Simulation summary

With EAM (force field), we obtain for Ti2TaW2Mo4 (space group C2/m) a volume per atom of 16.3 Å^3/atom.
Calculations on Cu6Hf2ZrAs6 (space group P-31m) with r²SCAN yield a volume per atom of 17.0 Å^3/atom.
Calculations on LaOs2GaCuC (space group P4mm) with PBEsol yield a volume per atom of 15.4 Å^3/atom.
With MACE-MPA-0 (machine-learned potential), we obtain for Cu3AsS2Se2 (space group Fmm2) a volume per atom of 20.3 Å^3/atom.